Calculated properties

| Compound | Symmetry | System | Functional | Remark | Result |
|---|---|---|---|---|---|
| corundum (Al2O3) | - | interstitial hydrogen | r²SCAN with HSE06 band edges | - | zero-phonon line (ZPL) for hole capture at q = -1 5.09 eV; E_rel (h⁺ capture at q = -1) 2.26 eV; average vibrational quantum for hole capture by a center of charge -1 67 meV; Huang–Rhys factor (lower bound) for hole capture in the -1 charge state 33.5; classical barrier ΔEb for non-radiative hole capture in the -1 charge state 0.89 eV; peak emission energy Eem for hole capture at charge -1 (if radiative) 2.84 eV |
| cubic nickel iron oxide (Ni2FeO4) | Fd-3m, no. 227 | - | r²SCAN+U | - | ΔEf -1.32 eV per atom |
| double perovskite Ba2MgWO6 | Fm-3m | self-trapped hole | r2SCAN | - | self-trapping energy 0.46 eV; level energy relative to the VBM (E − E_VBM) 1.60 eV; energy cost of the lattice distortion 1.14 eV; hopping energy barrier E_hop 0.15 eV |
| BaPt2Sb2 | C2/m | (11-1) surface, ending in Sb over Pt and Sb | r2SCAN | - | electron work function 4.67 eV |
| beta-HfMo2O8 | C2/c | Pm on Hf's site | r²SCAN with HSE06 band edges | - | ZPL (e⁻ capture at q = 0) 3.37 eV; reorganisation energy λ for electron capture by a centre of charge 0 1.20 eV; mean phonon energy of the q → q − 1 electron-capture transition with q = 0 62 meV; lower limit of the Huang-Rhys parameter for electron capture at q = 0 19.2; classical activation energy for non-radiative electron capture by a centre of charge 0 0.98 eV; photoluminescence peak energy for radiative recombination of a conduction-band electron with the defect in charge state 0 2.17 eV |
| Sr2V2O7 | C2/m | Ni on V's site, in the growth that favours it most | r²SCAN with HSE06 band edges | - | formation energy at the VBM for charge state +2 2.79 eV; formation energy at the VBM for charge state +1 3.67 eV; formation energy at the VBM for charge state 0 4.65 eV; formation energy at the VBM for charge state -1 6.88 eV; formation energy at the VBM for charge state -2 10.05 eV; formation energy at the VBM for charge state -3 14.43 eV |
| orthorhombic zinc beryllium oxide (Zn2BeO3) | Imm2, no. 44 | substitutional nitrogen impurity at the oxygen site, Wyckoff 4d, x = 0, y = 0.15, z = 0.21 | r²SCAN with HSE06 band edges | - | E(0/−1) - E_VBM 2.05 eV; E_CBM - E(0/−1) 1.52 eV |
| trigonal AsTeAt | P3m1, no. 156 | - | r²SCAN+rVV10 | - | ΔE_hull 9 meV per atom; mass density 6.93 g/cc; E_form (SOC) -0.038 eV per atom |
| SrHf0.875Sn0.125O3 | I4/mcm, no. 140 | randomly substituted solid solution | r2SCAN | The cell didn't keep the structure that is given, since the atoms of one kind of site moved 0.33 Å together, so its values are those of a distorted form | ΔEf -3.50 eV per atom |
| rhombohedral strontium zirconium oxide (Sr2Zr7O16) | R-3, no. 148 | oxygen self-interstitial | HSE06 | - | E(+2/0) - E_VBM 0.93 eV; E_CBM - E(+2/0) 4.74 eV; E(0/−2) - E_VBM 2.08 eV; E_CBM - E(0/−2) 3.59 eV |
| (001)-oriented monoclinic KDy(C2O4)(SO4)·H2O surface | P21/c, no. 14 | outermost layer O, subsurface 2 H (out of DyH2), O, S, 2 O, O, Dy (out of DyH2) and O | r²SCAN+rVV10 | - | outward displacement of the outermost O atoms relative to the slab centre -0.33 Å |
| SrNiF6 | R-3m | self-trapped hole | r2SCAN | - | self-trapping energy 0.66 eV; level energy relative to the VBM (E − E_VBM) 1.48 eV; energy cost of the lattice distortion 0.82 eV; hopping energy barrier E_hop 0.06 eV |
| SiGe | - | beryllium hopping between interstitial positions, ordered zinc-blende, 2+ charge state | RPA+ on HSE06's orbitals | - | three-dimensional diffusion barrier 0.04 eV |
| orthorhombic YF3 | Pnma | Ca on Y's site | DD-RSH-CAM | further charges may be stable | E(0/−1) - E_VBM 3.38 eV; E_CBM - E(0/−1) 10.18 eV |
| (100)-oriented orthorhombic AgB3O5 surface | Pna21, no. 33 | outermost layer O, subsurface O and B | r2SCAN | - | E_surf 1.18 J/m² |
| M-NbYO4 | - | niobium self-interstitial | HSE06 | - | E(+5/+4) - E_VBM 2.34 eV; E_CBM - E(+5/+4) 2.90 eV; E(+4/+3) - E_VBM 2.42 eV; E_CBM - E(+4/+3) 2.82 eV; E(+3/+2) - E_VBM 2.83 eV; E_CBM - E(+3/+2) 2.41 eV |
| Mo0.743W0.257Se2 | R3m, no. 160 | randomly substituted solid solution | HSE06 | - | calculated energy gap including spin-orbit interaction 1.39 eV; calculated minimum direct energy gap 1.91 eV; calculated bandgap bowing coefficient b 0.03 eV; bowing parameter b (with SOC) -0.02 eV |
| Hf4TaC5 | R-3m | - | r2SCAN | - | shortest Ta–C distance 2.26 Å; shortest Hf–C distance 2.29 Å |
| monoclinic YPS4 | P21/c, no. 14 | - | r²SCAN+rVV10 | - | energy per unit area required to peel a layer from the bulk 14.4 meV Å⁻²; energy per atom required to isolate a layer from the bulk 49 meV per atom; ionization potential (IP) of the isolated layer 6.84 eV; electron affinity of an isolated layer 4.16 eV; single-layer thickness (outermost atoms, center to center) 5.24 Å |
| orthorhombic molybdenum boride (Mo2B3) | Cmcm, no. 63 | (010) surface, outermost layer Mo, subsurface B | r2SCAN | - | electron work function 4.18 eV |
| bixbyite In2O3 | Ia-3 | F on O's site next to a vacancy of O | PBE0 | - | complex binding energy (F_O⁺¹ + v_O⁺² ⇌ (F_O-v_O)⁺³, isolated defects minus complex) -0.66 eV; complex binding energy (F_O⁺¹ + v_O⁺¹ ⇌ (F_O-v_O)⁺², isolated defects minus complex) -0.29 eV |
| pyrite-type RuSe2 | - | substitutional nitrogen impurity at the selenium site | r²SCAN with HSE06 band edges | further charges may be stable | emission linewidth at 300 K for hole capture by the -1 charge state 0.29 eV |
| (110)-oriented monoclinic KSbS2 surface | C2/c, no. 15 | outermost layer K, subsurface S | r²SCAN+rVV10 | - | E_surf 0.27 J/m² |
| two-layer pseudowollastonite (CaSiO3) | - | substitutional nitrogen impurity at the oxygen site, 8f lattice site located at 0.11, 0.31, 0.75 | r²SCAN with HSE06 band edges | further charges may be stable | emission bandwidth at 300 K for electron capture by a center of charge 0 0.80 eV |